{"formula": "amorphous Ga-Zn oxide (Ga:Zn = 1:2)", "case": "Ga atom (with a share of the trapped electrons; neighbours O at 1.89, 1.93 and 1.94 Å; nearest metal Zn at 2.47 Å; 1.49 Å from the defect) at an O vacancy (charge 0; the missing O was bonded to 1 Ga and 2 Zn; nearest metals Ga at 1.5 Å, Zn at 1.5 Å, Zn at 2.1 Å, Ga at 3.2 Å and Zn at 3.4 Å)", "xc": "HSE06 ΔSCF on r2SCAN geometries", "remark": "not checked against measurements; a learned potential made the glass", "Ga 2p XPS binding energy shift vs. the mean over Ga atoms in the defect-free film [eV]": -0.10}
{"formula": "amorphous gallium zinc oxide with an atomic Ga:Zn ratio of 5:1", "case": "metal with a share of the trapped electrons at an O vacancy holding one H (charge -1; with two electrons trapped on metals)", "xc": "r2SCAN ΔSCF", "remark": "not checked against measurements; a learned potential made the glass; without the cell's charged background, about 0.2 eV higher per unit of positive charge; some sites include a lasting rearrangement of the glass", "Ga 2p BE shift vs. the defect-free film's Ga mean (average of 52 Ga sites) [eV]": -0.57, "minimum Ga 2p core-level shift (CLS) across 52 Ga sites, referenced to the mean Ga binding energy in the defect-free film [eV]": -1.12, "Ga 2p core-level binding energy shift relative to the Ga average in the defect-free film (maximum over 52 sites where the atom is Ga) [eV]": -0.21, "average Ga 2p binding energy shift of the 38 Ga atoms coordinated by 3 O, with respect to the Ga average in the defect-free film [eV]": -0.57, "site-averaged gallium 2p core-electron binding energy shift (ΔCEBE) for the 7 sites bonded to 3 oxygen and 1 hydrogen atoms, relative to the gallium mean in the defect-free film [eV]": -0.50, "average Ga 2p binding energy shift of the 5 Ga atoms coordinated by 4 O, with respect to the Ga average in the defect-free film [eV]": -0.62}